Simulation summary

We ran HISS on P incorporated in place of trivalent C (bonded to three Si) near the interface between SiO2 and basal-plane 4H-SiC (1.0 Å deep in 4H-SiC, interface 2, C-face (000-1) 4H-SiC/SiO2) (remark: one site in one model; not checked against measurements) and found that its passivation reaction energy (negative if exothermic) exchanging atoms with black P and graphite (Fermi level at mid-gap of 4H-SiC) is -1.05 eV.